According to B2GP-PLYP-D3(BJ)//ωB97X-D3(BJ), the gas-phase ion-pair formation e⁻ + WF6(NHMe2) → WF5(NHMe2)⁺ + F⁻ + e⁻ (remark: not checked against measurements) has a reaction threshold energy from thermochemistry at 0 K of 8.31 eV.
According to CCSD(T)//ωB97X-D3(BJ), the gas-phase ion-pair formation e⁻ + aniline → Ph⁺ + NH2⁻ + e⁻ (remark: not checked against measurements) has a reaction threshold energy from thermochemistry at 0 K of 11.91 eV.
At the B2GP-PLYP-D3(BJ)//ωB97X-D3(BJ) level, the gas-phase dissociative ionization e⁻ + Se(OH)(OEt) → Se(OEt) + OH⁺ + 2 e⁻ (remark: not checked against measurements) shows a reaction threshold energy from thermochemistry at 0 K of 15.73 eV.
According to PBE0-D3(BJ)//ωB97X-D3(BJ), the gas-phase dissociative electron attachment e⁻ + SnMe(NH2)3 → Sn(NH2)3⁻ + CH3 (remark: not checked against measurements) has a reaction threshold energy from thermochemistry at 0 K of 0.80 eV.
According to r2SCAN-D4//ωB97X-D3(BJ), the gas-phase dissociative ionization e⁻ + As(SiMe3)Cl2 → As(SiMe3)Cl⁺ (rearranged) + Cl + 2 e⁻ (remark: not checked against measurements) has a reaction threshold energy from thermochemistry at 0 K of 11.08 eV.
At the r2SCAN-D4//ωB97X-D3(BJ) level, the gas-phase dissociative ionization e⁻ + SnCl2(py) → SnCl2⁺ + pyridine + 2 e⁻ (py: pyridine) (remark: not checked against measurements) shows a reaction threshold energy from thermochemistry at 0 K of 10.86 eV.
According to ωB97M-V//ωB97X-D3(BJ), I⁺ fragment ion production via e⁻ + FeI2(CO)3 → FeI(CO)3 + I⁺ + 2e⁻ in the gas phase (remark: not checked against measurements; includes a large, rough spin-orbit shift; a ground state's spin is unsure) has a reaction threshold energy from thermochemistry at 0 K of 11.94 eV.
According to r2SCAN-D4//ωB97X-D3(BJ), the gas-phase ion-pair formation e⁻ + GaCl(NEtMe) → GaCl⁻ + NEtMe⁺ (rearranged) + e⁻ (remark: not checked against measurements) has a reaction threshold energy from thermochemistry at 0 K of 5.89 eV.
According to PBE0-D3(BJ)//ωB97X-D3(BJ), the process e⁻ + SeH(NH2) → SeH + NH2⁻ (dissociative attachment, gas phase) (remark: not checked against measurements) has a reaction threshold energy from thermochemistry at 0 K of 1.79 eV.
According to PBE0-D3(BJ)//ωB97X-D3(BJ), the gas-phase dissociative ionization e⁻ + Ti(NMe2)(OH)2 → Ti(OH)2 + NMe2⁺ + 2 e⁻ (remark: not checked against measurements; a ground state's spin is unsure; the ion is taken intact, though it has a lower isomer) has a reaction threshold energy from thermochemistry at 0 K of 12.11 eV.
According to PBE0-D3(BJ)//ωB97X-D3(BJ), the gas-phase ion-pair formation e⁻ + LaH(OMe)2 → La(OMe)2⁺ + H⁻ + e⁻ (remark: not checked against measurements) has a reaction threshold energy from thermochemistry at 0 K of 6.88 eV.
According to PBE0-D3(BJ)//ωB97X-D3(BJ), the gas-phase dissociative electron attachment e⁻ + SnMe3(NEt2) → SnMe3 + NEt2⁻ (remark: not checked against measurements) has a reaction threshold energy from thermochemistry at 0 K of 1.96 eV.
At the r2SCAN-D4//ωB97X-D3(BJ) level, the gas-phase dissociative ionization e⁻ + NiCl2(PH3) → NiCl(PH3) + Cl⁺ + 2 e⁻ (remark: not checked against measurements; the double hybrid and the other functionals disagree) shows a reaction threshold energy from thermochemistry at 0 K of 16.18 eV.
According to r2SCAN-D4//ωB97X-D3(BJ), the gas-phase ion-pair dissociation e⁻ + CH2ClI → CHClI⁺ + H⁻ + e⁻ (remark: not checked against measurements) has a reaction threshold energy from thermochemistry at 0 K of 11.20 eV.
At the PBE0-D3(BJ)//ωB97X-D3(BJ) level, the gas-phase dissociative electron attachment e⁻ + Nb(NtBu)(NEt2) → Nb(NEt2) + NtBu⁻ (remark: not checked against measurements; a ground state's spin is unsure) shows a reaction threshold energy from thermochemistry at 0 K of 4.72 eV.
At the B2GP-PLYP-D3(BJ)//ωB97X-D3(BJ) level, the gas-phase electron-impact dissociative ionization e + C2F3Br → C2F3⁺ + Br + 2e (parent molecule: bromotrifluoroethylene) (remark: this method's mean absolute error is over its lab check's limit; a ground state's spin is unsure) shows a reaction threshold energy from thermochemistry at 0 K of 13.38 eV.
According to r2SCAN-D4//ωB97X-D3(BJ), the gas-phase dissociative ionization e⁻ + SiH2(NMe2) → SiH(NMe2) + H⁺ + 2 e⁻ (remark: not checked against measurements) has a reaction threshold energy from thermochemistry at 0 K of 15.96 eV.
At the PBE0-D3(BJ)//ωB97X-D3(BJ) level, the dissociative attachment process e + NiOF → F⁻ + NiO in the gas phase (remark: not checked against measurements; the double hybrid and the other functionals disagree) shows a reaction threshold energy from thermochemistry at 0 K of 1.32 eV.
At the ωB97M-V//ωB97X-D3(BJ) level, the gas-phase dissociative ionization e⁻ + InMe(NH2) → In(NH2)⁺ + CH3 + 2 e⁻ (remark: not checked against measurements) shows a reaction threshold energy from thermochemistry at 0 K of 8.72 eV.
At the PBE0-D3(BJ)//ωB97X-D3(BJ) level, the gas-phase ion-pair dissociation e⁻ + SiCl2(OH) → SiCl(OH)⁺ + Cl⁻ + e⁻ (remark: not checked against measurements) shows a reaction threshold energy from thermochemistry at 0 K of 8.62 eV.
According to ωB97M-V//ωB97X-D3(BJ), the gas-phase ion-pair formation e⁻ + CrO2HEt → CrO2Et⁺ + H⁻ + e⁻ (remark: not checked against measurements) has a reaction threshold energy from thermochemistry at 0 K of 10.45 eV.
According to B2GP-PLYP-D3(BJ)//ωB97X-D3(BJ), the gas-phase dissociative ionization e⁻ + CFBrI → CBrI⁺ + F + 2 e⁻ (remark: not checked against measurements) has a reaction threshold energy from thermochemistry at 0 K of 12.57 eV.
At the PBE0-D3(BJ)//ωB97X-D3(BJ) level, the gas-phase dissociative electron attachment e⁻ + AcOH → HOCO⁻ + CH3 (parent molecule: acetic acid) (remark: not checked against measurements) shows a reaction threshold energy from thermochemistry at 0 K of 2.71 eV.
At the ωB97M-V//ωB97X-D3(BJ) level, the gas-phase dissociative electron attachment e⁻ + FeCpCl(CO) → FeCl(CO) + Cp⁻ (remark: not checked against measurements; a ground state's spin is unsure) shows a reaction threshold energy from thermochemistry at 0 K of 0.80 eV.
According to PBE0-D3(BJ)//ωB97X-D3(BJ), the gas-phase dissociative electron attachment e⁻ + RuCpH(CO)2 → RuCp(CO)2 + H⁻ (remark: not checked against measurements) has a reaction threshold energy from thermochemistry at 0 K of 2.48 eV.
According to ωB97M-V//ωB97X-D3(BJ), dissociative ionization of gaseous Ge(NH2) to Ge + NH2⁺ + 2 e⁻ by electron impact (remark: not checked against measurements; an atom's spin-orbit lowering may be too small) has a reaction threshold energy from thermochemistry at 0 K of 14.74 eV.
According to B2GP-PLYP-D3(BJ)//ωB97X-D3(BJ), the gas-phase ion-pair formation e⁻ + In(vinyl) → In⁺ + C2H3⁻ + e⁻ (remark: not checked against measurements) has a reaction threshold energy from thermochemistry at 0 K of 7.75 eV.
According to PBE0-D3(BJ)//ωB97X-D3(BJ), the gas-phase dissociative ionization e⁻ + C2F3 → CF2⁺ + CF + 2 e⁻ (parent molecule: trifluorovinyl radical) (remark: not checked against measurements) has a reaction threshold energy from thermochemistry at 0 K of 14.30 eV.
At the ωB97M-V//ωB97X-D3(BJ) level, dissociative electron capture by gaseous CHF2CHF2 to give CHF2CF2⁻ and atomic hydrogen (parent molecule: 1,1,2,2-tetrafluoroethane) (remark: not checked against measurements) shows a reaction threshold energy from thermochemistry at 0 K of 2.72 eV.
At the r2SCAN-D4//ωB97X-D3(BJ) level, the gas-phase dissociative ionization e⁻ + Ta(NtBu)(NEt2)3 → Ta(NEt2)3 + NtBu⁺ (rearranged) + 2 e⁻ (remark: not checked against measurements) shows a reaction threshold energy from thermochemistry at 0 K of 12.09 eV.
At the r2SCAN-D4//ωB97X-D3(BJ) level, F⁺ fragment ion production via e⁻ + IF4 → IF3 + F⁺ + 2e⁻ in the gas phase (remark: not checked against measurements) shows a reaction threshold energy from thermochemistry at 0 K of 19.78 eV.
According to r2SCAN-D4//ωB97X-D3(BJ), dissociative ionization of gaseous Co(SiH3) to Co + SiH3⁺ + 2 e⁻ by electron impact (remark: not checked against measurements) has a reaction threshold energy from thermochemistry at 0 K of 10.75 eV.